First-principles data

formula	space group	functional	L*	a* value	color parameter b*	CIE 1976 a,b chroma
cubic perovskite BaRuO3	Pm-3m	DFT (r2SCAN)	44	0.00	-20	20
Gd2In	P63/mmc	DFT (r2SCAN)	73	5	1	5
Pd3Se	Cmcm	DFT (r2SCAN)	74	9	2	9
Sc3As2	Pnma	DFT (r2SCAN)	66	-2	-6	6
Zr6MoZn5	Cmmm	DFT (r2SCAN)	79	-1	2	2
YbCuSb2	P4/nmm	DFT (r2SCAN)	70	15	8	17
Ta2Au	Fmmm	DFT (r2SCAN)	79	1	4	4
LaPd4Ga8	I4/mmm	DFT (r2SCAN)	83	-2	5	6